First-principles data

## Rb2P2SO5 (Imm2)
PBEsol results
mass per unit volume: 2.761 g/cm^3
avg. NN distance rNN: 1.911 Å
unit cell dimension a: 6.405 Å
lattice constant b: 8.302 Å
avg. 1NN shell distance (Rb site): 3.478 Å

## P-Ti3AlC, [110] axis strained uniaxially by +0.75%
r2SCAN results
mass per unit volume: 4.174 g/cm^3
avg. NN distance rNN: 2.256 Å
minimum distance from C to its nearest neighbors: 2.081 Å
longest center-to-vertex distance in the C coordination polyhedron: 2.089 Å
average lateral strain: -0.182 %

## In2NP (Pmn21)
r2SCAN results
mass per unit volume: 5.683 g/cm^3
avg. NN distance rNN: 2.265 Å
unit cell dimension a: 3.811 Å
lattice constant b: 6.773 Å
cell length c: 6.218 Å
avg. 1NN shell distance (In site): 2.227 Å

## Ba2SeTe (P4/mmm)
r2SCAN results
mass per unit volume: 4.930 g/cm^3
avg. NN distance rNN: 3.434 Å
unit cell dimension a: 4.857 Å
cell length c: 6.872 Å
Ba-site bond length averaged over the 6 nearest neighbours: 3.435 Å

## VW2N3 (P-62c)
r2SCAN results
mass per unit volume: 13.14 g/cm^3
avg. NN distance rNN: 2.148 Å
unit cell dimension a: 4.901 Å
cell length c: 5.596 Å
average distance d_avg from W to the 6 nearest atoms: 2.153 Å
average distance d_avg from V to the 6 nearest atoms: 2.146 Å

## IrCu (P4/nmm)
r2SCAN results
mass per unit volume: 16.38 g/cm^3
avg. NN distance rNN: 2.566 Å
unit cell dimension a: 2.717 Å
cell length c: 7.024 Å
Ir-site bond length averaged over the 13 nearest neighbours: 2.723 Å

## WAu5 (Cmmm)
r2SCAN results
mass per unit volume: 18.79 g/cm^3
avg. NN distance rNN: 2.782 Å
unit cell dimension a: 4.340 Å
lattice constant b: 11.94 Å
cell length c: 3.988 Å
Au-site bond length averaged over the 12 nearest neighbours: 2.907 Å

## CdAl4As4Te (R3m)
r2SCAN results
mass per unit volume: 4.324 g/cm^3
avg. NN distance rNN: 2.499 Å
unit cell dimension a: 4.090 Å
cell length c: 51.49 Å
As-site bond length averaged over the 4 nearest neighbours: 2.488 Å

## Mo2B3 (Imm2)
r2SCAN results
mass per unit volume: 7.695 g/cm^3
avg. NN distance rNN: 1.987 Å
unit cell dimension a: 3.032 Å
lattice constant b: 3.083 Å
cell length c: 10.36 Å
avg. 1NN shell distance (Mo site): 2.325 Å

## Ti3Mo5 (Cmmm)
r2SCAN results
mass per unit volume: 8.286 g/cm^3
avg. NN distance rNN: 2.694 Å
unit cell dimension a: 6.314 Å
lattice constant b: 8.736 Å
cell length c: 4.530 Å
Ti-site bond length averaged over the 8 nearest neighbours: 2.731 Å

## In2Al3Sb5 (R3m)
r2SCAN results
mass per unit volume: 4.823 g/cm^3
avg. NN distance rNN: 2.702 Å
unit cell dimension a: 4.471 Å
cell length c: 54.84 Å
Al-site bond length averaged over the 4 nearest neighbours: 2.703 Å

## Cd5HgS4Te2 (P1)
HSE06 results
mass per unit volume: 5.563 g/cm^3
avg. NN distance rNN: 2.596 Å
unit cell dimension a: 7.472 Å
lattice constant b: 7.472 Å
cell length c: 7.489 Å
Hg-site bond length averaged over the 4 nearest neighbours: 2.648 Å

## TaRh3Zn2 (P4/mmm)
r2SCAN results
mass per unit volume: 11.99 g/cm^3
avg. NN distance rNN: 2.629 Å
unit cell dimension a: 3.136 Å
cell length c: 8.734 Å
avg. 1NN shell distance (Rh site): 2.813 Å

## Cs4Br3I (Cmmm)
r2SCAN results
mass per unit volume: 3.623 g/cm^3
avg. NN distance rNN: 3.677 Å
unit cell dimension a: 10.52 Å
lattice constant b: 14.88 Å
cell length c: 5.259 Å
Cs-site bond length averaged over the 6 nearest neighbours: 3.720 Å

## Y3Au2Zn (P4/mmm)
PBEsol results
mass per unit volume: 9.069 g/cm^3
avg. NN distance rNN: 3.054 Å
unit cell dimension a: 3.541 Å
cell length c: 10.60 Å
Zn-site bond length averaged over the 8 nearest neighbours: 3.052 Å

## YZrP2 (R-3m)
r2SCAN results
mass per unit volume: 4.918 g/cm^3
avg. NN distance rNN: 2.707 Å
unit cell dimension a: 3.852 Å
cell length c: 19.08 Å
Zr-site bond length averaged over the 6 nearest neighbours: 2.679 Å

## BaMg2ZnGa (I4mm)
r2SCAN results
mass per unit volume: 4.123 g/cm^3
avg. NN distance rNN: 2.862 Å
unit cell dimension a: 4.763 Å
cell length c: 11.40 Å
Zn-site bond length averaged over the 5 nearest neighbours: 2.823 Å

## Mg2PtCu (P4/mmm)
r2SCAN results
mass per unit volume: 8.308 g/cm^3
avg. NN distance rNN: 2.715 Å
unit cell dimension a: 4.532 Å
cell length c: 2.989 Å
Cu-site bond length averaged over the 12 nearest neighbours: 2.842 Å

## LuAl2GaN4 (Pmm2)
r2SCAN results
mass per unit volume: 6.111 g/cm^3
avg. NN distance rNN: 1.949 Å
unit cell dimension a: 3.238 Å
lattice constant b: 6.545 Å
cell length c: 4.547 Å
Lu-site bond length averaged over the 4 nearest neighbours: 2.156 Å

## rock-salt ScSe (Fm-3m)
r2SCAN results
mass per unit volume: 5.053 g/cm^3
avg. NN distance rNN: 2.731 Å
unit cell dimension a: 5.461 Å
shortest Sc–X distance (X any atom): 2.731 Å
experiment: a = 5.398 Å (NaCl type, 298 K)

## TiAg2In4 (P4/mmm)
r2SCAN results
mass per unit volume: 8.102 g/cm^3
avg. NN distance rNN: 2.864 Å
unit cell dimension a: 4.628 Å
cell length c: 6.917 Å
Ti-site bond length averaged over the 14 nearest neighbours: 3.115 Å

## YInTe2 (R-3m)
r2SCAN results
mass per unit volume: 5.585 g/cm^3
avg. NN distance rNN: 3.181 Å
unit cell dimension a: 4.417 Å
cell length c: 24.23 Å
Te-site bond length averaged over the 6 nearest neighbours: 3.259 Å

## Cd3SnS4 (P4/mmm)
r2SCAN results
mass per unit volume: 5.698 g/cm^3
avg. NN distance rNN: 2.708 Å
unit cell dimension a: 3.929 Å
cell length c: 11.03 Å
Cd-site bond length averaged over the 6 nearest neighbours: 2.763 Å

## Sn5S4Se (R-3m)
r2SCAN results
mass per unit volume: 5.312 g/cm^3
avg. NN distance rNN: 2.918 Å
unit cell dimension a: 4.138 Å
cell length c: 50.64 Å
Sn-site bond length averaged over the 6 nearest neighbours: 2.926 Å

## SrTaNO2 (I4cm)
r2SCAN results
mass per unit volume: 7.930 g/cm^3
avg. NN distance rNN: 2.068 Å
unit cell dimension a: 5.582 Å
cell length c: 8.456 Å
Ta-site bond length averaged over the 5 nearest neighbours: 1.991 Å

## Ba4SrAu2S7O (Cm)
r2SCAN results
mass per unit volume: 5.306 g/cm^3
avg. NN distance rNN: 2.516 Å
unit cell dimension a: 12.81 Å
lattice constant b: 9.614 Å
cell length c: 8.103 Å
β (conventional cell): 127.1 deg

## ScAgSe2 (C2/m)
HSE06 results
mass per unit volume: 5.407 g/cm^3
avg. NN distance rNN: 2.644 Å
unit cell dimension a: 15.52 Å
lattice constant b: 3.971 Å
cell length c: 6.817 Å
β (conventional cell): 114.6 deg
experiment: ScAgSe2 (orthorhombic, AgErSe2 type, P212121): density = 5.33 g/cm³ (X-ray density)

## TiPtS3Te (P3m1)
r2SCAN+rVV10 results
mass per unit volume: 6.019 g/cm^3
avg. NN distance rNN: 2.458 Å
unit cell dimension a: 3.555 Å
cell length c: 11.76 Å
Ti-site bond length averaged over the 3 nearest neighbours: 2.395 Å

## Hf3CP2 (Immm)
r2SCAN results
mass per unit volume: 10.47 g/cm^3
avg. NN distance rNN: 2.437 Å
unit cell dimension a: 3.483 Å
lattice constant b: 5.068 Å
cell length c: 10.95 Å
P-site bond length averaged over the 6 nearest neighbours: 2.606 Å

## TaMo2Mn (Immm)
r2SCAN results
mass per unit volume: 11.85 g/cm^3
avg. NN distance rNN: 2.671 Å
unit cell dimension a: 3.112 Å
lattice constant b: 4.366 Å
cell length c: 8.824 Å
Mo-site bond length averaged over the 14 nearest neighbours: 2.869 Å

## Ba3SrMg2P4 (Cm)
r2SCAN results
mass per unit volume: 3.756 g/cm^3
avg. NN distance rNN: 2.834 Å
unit cell dimension a: 17.05 Å
lattice constant b: 4.459 Å
cell length c: 7.820 Å
β (conventional cell): 90.69 deg

## Zn3Ga3Sb2AsS3 (Cm)
r2SCAN results
mass per unit volume: 4.863 g/cm^3
avg. NN distance rNN: 2.413 Å
unit cell dimension a: 7.024 Å
lattice constant b: 12.17 Å
cell length c: 6.954 Å
β (conventional cell): 109.6 deg